| formula | symmetry | system | method | remark | initial-state O 1s core-level binding-energy shift relative to the perfect crystal, averaged over 4 atoms 1.5 Å from the defect center [eV] | initial-state O 1s core-level binding-energy shift relative to the perfect crystal, averaged over 4 atoms 3.5 Å from the defect center [eV] | initial-state O 1s core-level binding-energy shift relative to the perfect crystal, averaged over 2 atoms 3.6 Å from the defect center [eV] | O 1s binding energy shift relative to defect-free bulk in the initial-state approximation (single atom 3.8 Å from the defect centre) [eV] |
|---|---|---|---|---|---|---|---|---|
| α-quartz SiO2 | P3221 | P on Si's site, charge +1 | r²SCAN | such values missed their lab check | 2.43 | 0.97 | 0.70 | 0.93 |